First-principles data

Q: What does ωB97X-D3(BJ) give for an intermediate of the gas-phase ligand exchange Ru(Me-amd)2(CO)2 + Si2H6 → RuH(Me-amd)(CO)2 + CH3NC(CH3)N(CH3)SiH2SiH3 (singlet, with both the old and the new bonds; Me-amd: N,N'-dimethylacetamidinate)?
A: The S − ΣS(free reactants) at 298 K, 1 bar is -208.9 J/(mol K), the r(Ru–Si) for the extra bond linking the two reactants is 2.71 Å, the Mayer bond order (MBO) of the additional Ru–Si bond linking the reactants is 0.36 and the net Hirshfeld charge on the first reactant moiety is 0.24 e.

Task: estimate the ωB97X-D3(BJ) result for the product complex of the gas-phase reaction Si(CH3)3(NHSi(CH3)3) + SiF(OH)(OSiH3)2 → Si(CH3)3(OSiF(OSiH3)2) + Si(CH3)3(NH2) (singlet; second reactant: a molecular model of a silanol beside a fluoride; surface modeled: silica).
Answer: S − ΣS(free reactants) at 298 K, 1 bar -209.6 J/(mol K) and net Hirshfeld charge on the first reactant moiety 0.17 e